Calculated properties

FeS (P4₂/mnm) by r2SCAN+rVV10 => computed band gap 0.0 eV; vs measured: FeS (phase not stated): band gap = 0.1 eV
PbZrS3 (Pnma) by G0W0 with spin-orbit coupling => computed band gap 2.3 eV